Computed values

At the SCAN level, terbium boride (TbB₄) [P4/mbm, No. 127] shows a cell parameter a of 7.078 Å and a unit cell dimension c of 4.014 Å. In experiments on TbB4 (P4/mbm), a = 7.119, c = 4.029 Å (tetragonal).

At the PBE+D3 level, scheelite-type BaWO4 [I41/a] shows a cell parameter a of 5.645 Å and a unit cell dimension c of 12.714 Å. Experiment gives it a = 5.64, c = 12.7 Å (tetragonal).